Relaxed structures from a DFT study of the reaction O-H* + Ni(acac)2 → O-Ni(acac)* + Hacac (first ligand exchange) on hydroxylated α-Al2O3(0001), with 15.3 bridging OH per nm²

They can include metastable forms and reference structures, such as a clean host or a free molecule. Learned potentials proposed many of the starting structures, and made any amorphous part.

A slab (Al49C10H35NiO88), relaxed in r2SCAN+rVV10 with the first 35 atoms held:
183
Lattice="12.5758 0 0 -6.2879 10.891 0 0 0 27.5" pbc="T T F"
Al 0.001 0 6
Al 8.085 1.556 6
Al 3.594 3.112 6
Al -0.897 4.668 6
Al 7.187 6.224 6
Al 2.696 7.78 6
Al -1.796 9.335 6
O 11.002 0.59 6.137
O 1.299 1.069 6.137
O 3.871 1.453 6.137
O 6.511 2.146 6.137
O 9.383 2.625 6.137
O -0.621 3.009 6.137
O 2.019 3.702 6.137
O 4.892 4.181 6.137
O 7.464 4.565 6.137
O -2.472 5.258 6.137
O 0.401 5.737 6.137
O 2.972 6.121 6.137
O 5.612 6.814 6.137
O -4.091 7.293 6.137
O -1.519 7.677 6.137
O 1.121 8.369 6.137
O 3.994 8.848 6.137
O 6.565 9.233 6.137
O -3.37 9.925 6.137
O -0.498 10.404 6.137
O 2.074 10.789 6.137
Al 5.391 1.038 7.002
Al 0.899 2.594 7.002
Al 8.984 4.149 7.002
Al 4.492 5.705 7.002
Al 0.001 7.261 7.002
Al -4.491 8.817 7.002
Al 3.594 10.373 7.002
Al 2.696 0.519 7.28
Al 10.78 2.075 7.28
Al 6.289 3.632 7.281
Al 1.797 5.187 7.281
Al -2.694 6.742 7.281
Al 5.39 8.298 7.281
Al 0.899 9.854 7.281
O 4.275 0.066 8.28
O 6.789 0.559 8.279
O 9.598 0.932 8.278
O -0.216 1.62 8.279
O 2.298 2.115 8.278
O 5.106 2.489 8.279
O 7.867 3.177 8.28
O 10.381 3.671 8.276
O 0.616 4.044 8.277
O 3.377 4.734 8.281
O 5.89 5.227 8.278
O 8.698 5.601 8.278
O -1.114 6.29 8.278
O 1.399 6.783 8.276
O 4.208 7.157 8.28
O 6.97 7.845 8.282
O -3.093 8.339 8.279
O -0.283 8.712 8.278
O 2.48 9.401 8.281
O 4.993 9.894 8.279
O -4.774 10.268 8.279
Al 0.002 -0.001 9.149
Al 8.087 1.556 9.149
Al -0.897 4.668 9.149
Al 3.595 3.112 9.15
Al 7.187 6.222 9.154
Al 2.694 7.777 9.152
Al -1.794 9.333 9.15
Al 5.387 1.037 9.609
Al 0.897 2.598 9.61
Al 8.982 4.153 9.61
Al 4.488 5.709 9.614
Al -0.002 7.259 9.612
Al -4.492 8.815 9.613
Al 3.591 10.371 9.61
O 8.36 0.119 10.466
O 11.185 0.476 10.467
O 1.114 0.969 10.467
O 3.872 1.678 10.466
O 6.691 2.032 10.471
O 9.193 2.516 10.459
O -0.624 3.229 10.456
O 2.203 3.587 10.472
O 4.707 4.078 10.465
O 7.463 4.787 10.465
O -2.287 5.148 10.462
O 0.216 5.627 10.459
O 2.967 6.344 10.466
O 5.799 6.701 10.47
O 8.298 7.184 10.468
O -1.523 7.899 10.463
O 1.306 8.26 10.462
O 3.809 8.743 10.469
O 6.567 9.459 10.467
O -3.189 9.815 10.47
O -0.686 10.299 10.463
Al 2.697 0.519 11.38
Al 10.777 2.076 11.379
Al 6.289 3.632 11.382
Al 1.795 5.184 11.407
Al -2.695 6.739 11.398
Al 5.394 8.298 11.386
Al 0.894 9.849 11.383
Al 12.553 0.024 11.718
Al 8.063 1.571 11.718
Al 3.573 3.139 11.719
Al -0.914 4.683 11.714
Al 7.172 6.247 11.731
Al 2.675 7.792 11.723
Al -1.819 9.342 11.722
O 6.936 0.446 12.612
H 4.848 0.59 12.631
O 9.603 1.101 12.573
O -0.428 1.548 12.621
O 2.471 1.994 12.632
H 0.304 2.188 12.629
O 5.115 2.665 12.58
O 7.676 3.105 12.615
O 10.514 3.561 12.578
H 8.432 3.721 12.591
O 0.62 4.209 12.569
O 3.171 4.652 12.628
O 6.047 5.112 12.617
O 8.711 5.77 12.577
O -1.307 6.209 12.617
O 1.531 6.677 12.584
H -0.559 6.832 12.619
O 4.22 7.322 12.562
O 6.764 7.769 12.631
O -2.952 8.224 12.599
O -0.274 8.885 12.563
O 2.282 9.327 12.621
O 5.146 9.782 12.617
H 3.035 9.944 12.622
O -4.772 10.454 12.586
O -2.206 10.88 12.62
H 3.907 5.285 12.657
H 7.529 8.37 12.661
H 7.32 0.139 13.437
H 2.951 1.682 13.404
H -1.748 3.299 13.448
H 6.457 4.841 13.441
H 5.565 9.472 13.424
H 9.791 1.382 13.469
H 5.242 2.998 13.468
H 0.737 4.464 13.489
H 8.917 5.949 13.498
H 1.726 6.455 13.498
H 4.411 7.518 13.478
H -2.663 7.953 13.478
H -0.133 9.127 13.482
H -4.664 10.808 13.47
H -2.642 10.307 14.694
H 1.163 2.383 14.774
H 7.929 3.329 14.784
H 2.624 8.795 14.77
O -0.043 4.56 15.402
Ni -1.013 6.115 15.385
O -1.973 7.681 15.419
O -2.658 5.299 15.451
O 0.634 6.921 15.451
C -0.504 3.386 15.612
H 0.087 1.318 15.709
C 0.534 2.308 15.664
C 9.71 4.063 15.674
C 0.854 8.15 15.706
C -1.503 8.84 15.681
C -2.512 9.943 15.722
C 10.718 3.093 15.775
C 8.274 3.652 15.776
C 2.297 8.539 15.786
C -0.145 9.119 15.854
H 10.432 2.069 15.977
H 7.668 4.497 16.101
H -3.465 9.562 16.087
H 0.147 10.132 16.096
H 2.89 7.702 16.153
H -2.171 10.773 16.34
H 2.441 9.412 16.422
H 1.17 2.47 16.538
H 8.151 2.817 16.466

A slab (Al49C10H35NiO88), relaxed in r2SCAN+rVV10 with the first 35 atoms held:
183
Lattice="12.5758 0 0 -6.2879 10.891 0 0 0 27.5" pbc="T T F"
Al 0.001 0 6
Al 8.085 1.556 6
Al 3.594 3.112 6
Al -0.897 4.668 6
Al 7.187 6.224 6
Al 2.696 7.78 6
Al -1.796 9.335 6
O 11.002 0.59 6.137
O 1.299 1.069 6.137
O 3.871 1.453 6.137
O 6.511 2.146 6.137
O 9.383 2.625 6.137
O -0.621 3.009 6.137
O 2.019 3.702 6.137
O 4.892 4.181 6.137
O 7.464 4.565 6.137
O -2.472 5.258 6.137
O 0.401 5.737 6.137
O 2.972 6.121 6.137
O 5.612 6.814 6.137
O -4.091 7.293 6.137
O -1.519 7.677 6.137
O 1.121 8.369 6.137
O 3.994 8.848 6.137
O 6.565 9.233 6.137
O -3.37 9.925 6.137
O -0.498 10.404 6.137
O 2.074 10.789 6.137
Al 5.391 1.038 7.002
Al 0.899 2.594 7.002
Al 8.984 4.149 7.002
Al 4.492 5.705 7.002
Al 0.001 7.261 7.002
Al -4.491 8.817 7.002
Al 3.594 10.373 7.002
Al 2.696 0.519 7.281
Al 10.78 2.075 7.281
Al 6.289 3.631 7.28
Al 1.797 5.187 7.28
Al -2.694 6.743 7.281
Al 5.39 8.298 7.281
Al 0.899 9.854 7.28
O 4.276 0.065 8.279
O 6.789 0.559 8.28
O 9.599 0.933 8.281
O -0.217 1.62 8.283
O 2.297 2.115 8.277
O 5.108 2.488 8.277
O 7.869 3.176 8.282
O 10.382 3.671 8.28
O 0.613 4.043 8.279
O 3.377 4.733 8.277
O 5.891 5.227 8.276
O 8.699 5.601 8.278
O -1.116 6.288 8.281
O 1.398 6.781 8.275
O 4.208 7.157 8.278
O 6.97 7.846 8.281
O -3.093 8.339 8.278
O -0.284 8.713 8.277
O 2.481 9.401 8.279
O 4.993 9.895 8.28
O -4.775 10.268 8.281
Al 3.595 3.112 9.146
Al 7.187 6.223 9.149
Al 2.694 7.777 9.149
Al 8.088 1.554 9.152
Al -0.897 4.666 9.153
Al -1.795 9.333 9.15
Al -6.286 10.889 9.155
Al 5.388 1.04 9.609
Al 0.895 2.595 9.611
Al 8.981 4.15 9.612
Al 4.488 5.708 9.611
Al -0.002 7.26 9.61
Al -4.495 8.819 9.613
Al 3.593 10.371 9.611
O 8.362 0.123 10.464
O 11.184 0.475 10.478
O 1.111 0.965 10.468
O 3.87 1.676 10.456
O 6.693 2.034 10.472
O 9.196 2.522 10.471
O -0.623 3.23 10.468
O 2.2 3.59 10.466
O 4.706 4.076 10.457
O 7.463 4.788 10.463
O -2.29 5.143 10.471
O 0.21 5.627 10.464
O 2.967 6.343 10.457
O 5.797 6.704 10.466
O 8.3 7.188 10.465
O -1.522 7.901 10.461
O 1.308 8.26 10.453
O 3.81 8.743 10.468
O 6.564 9.456 10.471
O -3.186 9.815 10.47
O -0.686 10.301 10.465
Al 2.698 0.521 11.379
Al 10.78 2.073 11.389
Al 6.286 3.63 11.388
Al 1.795 5.186 11.394
Al -2.692 6.741 11.382
Al 5.388 8.294 11.399
Al 0.898 9.85 11.374
Al 12.556 0.018 11.73
Al 8.06 1.576 11.724
Al 3.571 3.139 11.71
Al -0.916 4.685 11.728
Al 7.164 6.244 11.715
Al 2.677 7.794 11.719
Al -1.815 9.358 11.725
O 6.937 0.441 12.611
O 9.602 1.102 12.58
O -0.417 1.545 12.635
O 2.46 1.999 12.606
H 0.33 2.169 12.638
O 5.108 2.663 12.566
O 7.665 3.098 12.637
O -2.04 3.554 12.621
O 0.622 4.217 12.584
O 3.171 4.659 12.616
O 6.038 5.112 12.597
H 3.912 5.287 12.648
O 8.704 5.769 12.574
O -1.32 6.214 12.622
O 1.526 6.68 12.577
H -0.556 6.818 12.623
O 4.213 7.325 12.567
O 6.771 7.763 12.631
O -2.945 8.226 12.607
H 7.526 8.376 12.645
O -0.271 8.878 12.553
O 2.273 9.326 12.609
O 5.152 9.777 12.631
H 3.027 9.94 12.611
O -4.762 10.44 12.573
O -2.214 10.88 12.635
H 4.834 0.597 12.651
H 8.418 3.714 12.651
H 7.338 0.124 13.423
H 2.914 1.691 13.394
H -1.621 3.275 13.439
H 6.443 4.827 13.418
H -2.548 7.95 13.436
H 5.568 9.439 13.429
H 9.751 1.419 13.47
H 5.187 2.97 13.471
H 0.797 4.449 13.499
H 8.849 6.066 13.472
H 1.828 6.419 13.454
H 4.341 7.487 13.504
H -0.035 9.051 13.466
H -4.6 10.722 13.473
H 3.652 10.168 14.727
H -1.632 6.78 14.947
H 1.27 1.901 15.017
H 6.828 3.695 15.209
H 6.772 5.466 15.477
O 3.067 7.761 15.52
H 8.59 0.04 15.605
H 2.745 1.081 15.615
O 2.019 4.256 15.646
O 4.345 5.657 15.638
Ni 2.553 6.002 15.599
O 0.759 6.347 15.616
H -1.722 8.454 15.598
C 2.297 8.775 15.591
C 3.003 10.097 15.602
C 2.786 3.239 15.689
C 4.18 3.296 15.712
C 4.881 4.505 15.698
C -1.285 7.464 15.727
C 0.212 7.498 15.672
C 0.905 8.708 15.685
C 2.068 1.923 15.762
H 4.739 2.371 15.773
C 6.382 4.501 15.797
H 0.342 9.629 15.765
H 3.631 10.156 16.494
H 1.603 1.829 16.746
H -1.602 7.058 16.691
H 6.672 4.346 16.84

A slab (Al49C10H35NiO88), relaxed in r2SCAN+rVV10 with the first 35 atoms held:
183
Lattice="12.5758 0 0 -6.2879 10.891 0 0 0 27.5" pbc="T T F"
Al 0.001 0 6
Al 8.085 1.556 6
Al 3.594 3.112 6
Al -0.897 4.668 6
Al 7.187 6.224 6
Al 2.696 7.78 6
Al -1.796 9.335 6
O 11.002 0.59 6.137
O 1.299 1.069 6.137
O 3.871 1.453 6.137
O 6.511 2.146 6.137
O 9.383 2.625 6.137
O -0.621 3.009 6.137
O 2.019 3.702 6.137
O 4.892 4.181 6.137
O 7.464 4.565 6.137
O -2.472 5.258 6.137
O 0.401 5.737 6.137
O 2.972 6.121 6.137
O 5.612 6.814 6.137
O -4.091 7.293 6.137
O -1.519 7.677 6.137
O 1.121 8.369 6.137
O 3.994 8.848 6.137
O 6.565 9.233 6.137
O -3.37 9.925 6.137
O -0.498 10.404 6.137
O 2.074 10.789 6.137
Al 5.391 1.038 7.002
Al 0.899 2.594 7.002
Al 8.984 4.149 7.002
Al 4.492 5.705 7.002
Al 0.001 7.261 7.002
Al -4.491 8.817 7.002
Al 3.594 10.373 7.002
Al 2.696 0.519 7.281
Al 10.78 2.075 7.281
Al 6.288 3.631 7.281
Al 1.798 5.187 7.281
Al -2.694 6.743 7.281
Al 5.39 8.298 7.281
Al 0.899 9.854 7.281
O 4.276 0.065 8.28
O 6.789 0.559 8.279
O 9.598 0.933 8.279
O -0.216 1.62 8.281
O 2.297 2.114 8.276
O 5.107 2.487 8.278
O 7.868 3.177 8.281
O 10.381 3.672 8.277
O 0.614 4.045 8.277
O 3.377 4.733 8.277
O 5.891 5.227 8.275
O 8.699 5.601 8.278
O -1.115 6.29 8.281
O 1.398 6.784 8.278
O 4.208 7.157 8.278
O 6.971 7.846 8.28
O -3.091 8.339 8.279
O -0.283 8.712 8.28
O 2.479 9.4 8.283
O 4.992 9.894 8.28
O -4.774 10.268 8.28
Al 8.086 1.554 9.15
Al 3.594 3.111 9.149
Al -0.897 4.666 9.149
Al 7.186 6.222 9.147
Al 2.697 7.775 9.155
Al -1.795 9.335 9.151
Al -6.286 10.89 9.151
Al 5.386 1.04 9.612
Al 0.898 2.594 9.61
Al 8.978 4.152 9.61
Al 4.489 5.706 9.611
Al -0.001 7.261 9.611
Al -4.494 8.818 9.611
Al 3.592 10.37 9.612
O 8.363 0.123 10.465
O 11.185 0.479 10.469
O 1.112 0.964 10.47
O 3.864 1.673 10.459
O 6.694 2.032 10.473
O 9.197 2.522 10.464
O -0.625 3.231 10.458
O 2.204 3.59 10.462
O 4.706 4.073 10.459
O 7.46 4.788 10.461
O -2.289 5.145 10.47
O 0.213 5.632 10.465
O 2.966 6.342 10.457
O 5.798 6.705 10.46
O 8.302 7.188 10.464
O -1.517 7.901 10.469
O 1.301 8.257 10.474
O 3.805 8.74 10.469
O 6.563 9.457 10.467
O -3.186 9.812 10.471
O -0.682 10.302 10.468
Al 2.698 0.519 11.395
Al 10.779 2.075 11.379
Al 6.282 3.629 11.4
Al 1.8 5.185 11.39
Al -2.692 6.741 11.387
Al 5.386 8.296 11.394
Al 0.902 9.853 11.384
Al 12.557 0.018 11.722
Al 8.063 1.58 11.719
Al 3.574 3.124 11.715
Al -0.916 4.689 11.717
Al 7.165 6.24 11.71
Al 2.673 7.794 11.732
Al -1.817 9.358 11.721
O 6.96 0.442 12.635
O 9.606 1.112 12.575
O -0.41 1.552 12.623
O 2.444 2.002 12.607
H 0.341 2.172 12.596
O 5.109 2.654 12.566
O 7.667 3.105 12.622
O -2.035 3.557 12.619
H 8.411 3.73 12.642
O 0.625 4.207 12.551
O 3.186 4.654 12.613
O 6.032 5.122 12.594
H 3.944 5.264 12.605
O 8.705 5.766 12.565
O -1.317 6.209 12.63
O 1.56 6.659 12.616
H -0.56 6.82 12.64
O 4.221 7.329 12.558
O 6.778 7.772 12.613
O -2.939 8.221 12.616
H 7.529 8.391 12.608
O -0.28 8.893 12.591
O 2.274 9.324 12.626
O 5.132 9.79 12.602
H 3.043 9.919 12.645
O -4.768 10.431 12.574
O -2.222 10.875 12.631
H 4.802 0.619 12.668
H 7.428 0.106 13.405
H -1.601 3.267 13.425
H 6.395 4.859 13.445
H 1.969 6.393 13.448
H -2.522 7.926 13.43
H 9.755 1.416 13.47
H 2.82 1.792 13.467
H 5.2 2.885 13.497
H 0.762 4.426 13.476
H 8.852 6.018 13.476
H 4.383 7.369 13.502
H -0.158 9.266 13.465
H 5.455 9.496 13.455
H -4.575 10.695 13.473
H 0.395 1.536 14.76
H 0.245 7.254 14.788
H 6.865 7.95 14.799
H 7.22 2.044 14.856
O 5.187 3.52 15.41
Ni 3.771 4.691 15.413
O 2.749 3.168 15.475
O 2.361 5.863 15.473
O 4.809 6.207 15.464
C 0.891 1.749 15.715
C 1.493 3.121 15.662
C 6.406 3.814 15.672
C 1.136 5.551 15.673
C 6.058 6.243 15.716
C 0.199 6.719 15.74
C 7.324 2.635 15.767
C 0.663 4.245 15.784
C 6.876 5.114 15.848
C 6.652 7.612 15.821
H 1.672 1.009 15.89
H 8.362 2.94 15.881
H -0.826 6.406 15.923
H -0.393 4.09 15.954
H 7.923 5.259 16.076
H 5.932 8.295 16.273
H 7.578 7.609 16.394
H 0.137 1.685 16.501
H 0.531 7.402 16.524
H 7.025 2.019 16.619

A slab (Al49C10H35NiO88), relaxed in r2SCAN+rVV10 with the first 35 atoms held:
183
Lattice="12.5758 0 0 -6.2879 10.891 0 0 0 27.5" pbc="T T F"
Al 0.001 0 6
Al 8.085 1.556 6
Al 3.594 3.112 6
Al -0.897 4.668 6
Al 7.187 6.224 6
Al 2.696 7.78 6
Al -1.796 9.335 6
O 11.002 0.59 6.137
O 1.299 1.069 6.137
O 3.871 1.453 6.137
O 6.511 2.146 6.137
O 9.383 2.625 6.137
O -0.621 3.009 6.137
O 2.019 3.702 6.137
O 4.892 4.181 6.137
O 7.464 4.565 6.137
O -2.472 5.258 6.137
O 0.401 5.737 6.137
O 2.972 6.121 6.137
O 5.612 6.814 6.137
O -4.091 7.293 6.137
O -1.519 7.677 6.137
O 1.121 8.369 6.137
O 3.994 8.848 6.137
O 6.565 9.233 6.137
O -3.37 9.925 6.137
O -0.498 10.404 6.137
O 2.074 10.788 6.137
Al 5.39 1.038 7.002
Al 0.899 2.594 7.002
Al 8.984 4.149 7.002
Al 4.492 5.705 7.002
Al 0.001 7.261 7.002
Al -4.49 8.817 7.002
Al 3.594 10.373 7.002
Al 2.696 0.519 7.281
Al 10.78 2.074 7.281
Al 6.289 3.631 7.28
Al 1.797 5.187 7.28
Al -2.694 6.743 7.281
Al 5.39 8.299 7.281
Al 0.899 9.854 7.281
O 4.275 0.066 8.283
O 6.788 0.559 8.279
O 9.597 0.933 8.278
O -0.215 1.622 8.281
O 2.298 2.114 8.279
O 5.107 2.489 8.279
O 7.868 3.177 8.281
O 10.382 3.671 8.279
O 0.615 4.044 8.279
O 3.377 4.732 8.28
O 5.891 5.227 8.279
O 8.7 5.6 8.279
O -1.116 6.289 8.28
O 1.399 6.782 8.277
O 4.209 7.155 8.277
O 6.97 7.845 8.281
O -3.092 8.339 8.279
O -0.285 8.712 8.279
O 2.479 9.401 8.278
O 4.992 9.894 8.277
O -4.775 10.268 8.281
Al 3.596 3.111 9.149
Al -0.896 4.667 9.149
Al 2.696 7.78 9.149
Al 8.087 1.554 9.151
Al 7.188 6.224 9.15
Al -1.796 9.334 9.155
Al 6.287 10.889 9.152
Al 5.389 1.035 9.613
Al 0.896 2.591 9.61
Al 8.98 4.149 9.61
Al 4.49 5.709 9.61
Al -0.001 7.264 9.61
Al -4.495 8.821 9.614
Al 3.591 10.37 9.613
O 8.358 0.119 10.463
O 11.188 0.481 10.463
O 1.115 0.964 10.469
O 3.873 1.68 10.467
O 6.692 2.036 10.471
O 9.195 2.519 10.464
O -0.623 3.231 10.466
O 2.202 3.588 10.467
O 4.707 4.08 10.467
O 7.465 4.79 10.466
O -2.292 5.144 10.471
O 0.21 5.628 10.46
O 2.969 6.341 10.457
O 5.796 6.699 10.472
O 8.3 7.19 10.465
O -1.52 7.899 10.465
O 1.306 8.26 10.462
O 3.809 8.738 10.46
O 6.561 9.456 10.467
O -3.184 9.813 10.471
O -0.685 10.296 10.469
Al 2.7 0.518 11.387
Al 10.775 2.07 11.383
Al 6.29 3.631 11.38
Al 1.794 5.187 11.379
Al -2.694 6.744 11.382
Al 5.388 8.295 11.407
Al 0.898 9.85 11.399
Al 12.557 0.013 11.723
Al 8.062 1.562 11.722
Al 3.57 3.136 11.718
Al -0.919 4.682 11.718
Al 7.166 6.25 11.719
Al 2.679 7.795 11.714
Al -1.81 9.358 11.731
O 6.929 0.445 12.6
O 9.607 1.105 12.563
O -0.413 1.548 12.622
O 2.451 2.003 12.618
H 0.34 2.164 12.623
O 5.109 2.675 12.587
O 7.675 3.1 12.621
O -2.047 3.558 12.613
H 8.44 3.702 12.632
O 0.62 4.213 12.574
O 3.166 4.66 12.62
O 6.064 5.106 12.632
H 3.897 5.301 12.625
O 8.708 5.776 12.58
O -1.306 6.217 12.615
O 1.532 6.673 12.578
H -0.551 6.833 12.59
O 4.213 7.32 12.568
O 6.764 7.764 12.628
O -2.936 8.224 12.617
O -0.272 8.882 12.577
O 2.286 9.321 12.619
O 5.124 9.789 12.584
H 3.034 9.944 12.618
O -4.763 10.433 12.563
O -2.219 10.881 12.632
H 4.834 0.59 12.661
H 7.5 8.397 12.656
H 2.873 1.693 13.424
H -1.661 3.25 13.436
H 6.542 4.796 13.406
H 1.845 6.408 13.448
H -2.527 7.953 13.442
H 7.216 0.171 13.478
H 9.749 1.346 13.482
H 5.217 3.027 13.471
H 0.807 4.497 13.47
H 8.835 6.109 13.468
H 4.332 7.567 13.491
H -0.066 9.056 13.499
H 5.32 9.563 13.497
H -4.574 10.634 13.479
H 7.24 2.505 14.692
H -0.076 1.002 14.763
H 4.712 5.445 14.773
H -1.074 6.438 14.782
O 3.534 7.646 15.404
O 0.922 8.398 15.448
Ni 2.571 9.207 15.38
O 4.222 10.003 15.447
O 1.62 10.777 15.419
C 3.067 6.476 15.618
C 10.738 0.339 15.701
C 8.386 1.043 15.68
C 7.383 2.152 15.722
C 4.1 5.393 15.676
C 0.708 7.164 15.674
C -0.392 0.722 15.775
H 3.649 4.406 15.75
C 1.711 6.189 15.781
C -0.73 6.76 15.775
C 9.745 1.314 15.853
H 1.42 5.168 15.987
H 6.433 1.779 16.104
H 10.044 2.325 16.095
H -1.331 7.61 16.097
H -6.087 10.766 16.117
H 7.736 2.987 16.325
H -0.24 1.579 16.431
H 4.752 5.571 16.534
H -0.858 5.928 16.466

A slab (Al49H21O84), relaxed in r2SCAN+rVV10 with the first 35 atoms held:
154
Lattice="12.5758 0 0 -6.2879 10.891 0 0 0 27.5" pbc="T T F"
Al 0.001 0 6
Al 8.085 1.556 6
Al 3.594 3.112 6
Al -0.897 4.668 6
Al 7.187 6.224 6
Al 2.696 7.78 6
Al -1.796 9.335 6
O 11.002 0.59 6.137
O 1.299 1.069 6.137
O 3.871 1.453 6.137
O 6.511 2.146 6.137
O 9.383 2.625 6.137
O -0.621 3.009 6.137
O 2.019 3.702 6.137
O 4.892 4.181 6.137
O 7.464 4.565 6.137
O -2.472 5.258 6.137
O 0.401 5.737 6.137
O 2.972 6.121 6.137
O 5.612 6.814 6.137
O -4.091 7.293 6.137
O -1.519 7.677 6.137
O 1.121 8.369 6.137
O 3.994 8.848 6.137
O 6.565 9.233 6.137
O -3.37 9.925 6.137
O -0.498 10.404 6.137
O 2.074 10.788 6.137
Al 5.39 1.038 7.002
Al 0.899 2.594 7.002
Al 8.984 4.149 7.002
Al 4.492 5.705 7.002
Al 0.001 7.261 7.002
Al -4.49 8.817 7.002
Al 3.594 10.373 7.002
Al 2.696 0.518 7.28
Al 10.78 2.074 7.28
Al 6.289 3.631 7.282
Al 1.797 5.189 7.281
Al -2.694 6.742 7.281
Al 5.39 8.297 7.28
Al 0.899 9.854 7.281
O 4.273 0.068 8.285
O 6.787 0.56 8.278
O 9.6 0.934 8.277
O -0.213 1.619 8.28
O 2.298 2.115 8.284
O 5.102 2.488 8.281
O 7.87 3.176 8.28
O 10.385 3.671 8.279
O 0.614 4.044 8.281
O 3.374 4.734 8.277
O 5.89 5.223 8.277
O 8.702 5.599 8.281
O -1.117 6.29 8.282
O 1.396 6.783 8.279
O 4.206 7.157 8.273
O 6.976 7.843 8.278
O -3.089 8.338 8.28
O -0.287 8.713 8.279
O 2.48 9.402 8.277
O 4.995 9.894 8.275
O -4.771 10.268 8.279
Al 3.593 3.119 9.148
Al -0.899 4.671 9.147
Al -6.285 10.887 9.143
Al 8.086 1.555 9.152
Al 7.188 6.218 9.152
Al 2.695 7.78 9.156
Al -1.793 9.335 9.153
Al 5.389 1.042 9.615
Al 0.902 2.594 9.607
Al 8.981 4.148 9.617
Al 4.487 5.709 9.609
Al 0 7.268 9.617
Al -4.487 8.805 9.609
Al 3.589 10.37 9.608
O 5.801 6.709 10.443
O 8.363 0.13 10.457
O 11.187 0.469 10.466
O 1.11 0.962 10.474
O 3.862 1.675 10.481
O 6.689 2.04 10.47
O 9.204 2.52 10.465
O -0.617 3.21 10.466
O 2.196 3.597 10.479
O 4.691 4.073 10.461
O 7.466 4.784 10.467
O -2.284 5.133 10.483
O 0.202 5.633 10.469
O 2.973 6.351 10.453
O 8.31 7.181 10.473
O -1.517 7.891 10.481
O 1.307 8.275 10.453
O 3.812 8.744 10.459
O 6.567 9.449 10.455
O -3.182 9.805 10.467
O -0.685 10.3 10.467
Al 2.693 0.502 11.372
Al 10.779 2.058 11.386
Al 6.281 3.637 11.416
Al 1.797 5.237 11.404
Al -2.69 6.728 11.401
Al 5.394 8.283 11.378
Al 0.915 9.862 11.384
Al 8.062 1.592 11.721
Al 3.582 3.134 11.708
Al -0.875 4.641 11.708
Al 7.157 6.218 11.722
Al 2.69 7.797 11.737
Al -1.798 9.352 11.725
Al 6.254 10.865 11.709
O 4.244 7.315 12.548
O 6.941 0.452 12.601
O 9.603 1.102 12.567
O 2.394 2.037 12.63
O 5.088 2.663 12.602
O 7.647 3.097 12.619
O -1.989 3.527 12.638
O 0.652 4.302 12.634
O 3.212 4.679 12.577
O 6.031 5.106 12.595
H 5.125 5.455 12.622
O 8.691 5.772 12.609
O -1.281 6.174 12.619
O 1.589 6.678 12.607
O 6.778 7.758 12.613
O -2.924 8.22 12.625
H 7.534 8.367 12.614
O -0.256 8.898 12.583
O 2.287 9.333 12.615
O 5.137 9.751 12.601
H 3.039 9.949 12.64
O -4.764 10.432 12.551
O -2.234 10.887 12.626
H 4.805 0.615 12.666
O -0.438 1.468 12.66
H 0.412 1.919 12.712
H 1.055 3.435 12.735
H 8.352 3.755 12.713
H 0.677 6.987 12.709
H 7.333 0.183 13.435
H 2.799 1.729 13.446
H 5.313 3.073 13.441
H -1.541 3.208 13.426
H 5.514 9.461 13.434
H 9.754 1.381 13.47
H 2.837 4.755 13.455
H -1.628 5.913 13.474
H 8.637 6.132 13.496
H 4.352 7.543 13.471
H -2.527 8.009 13.471
H -0.099 9.207 13.475
H -4.573 10.597 13.473
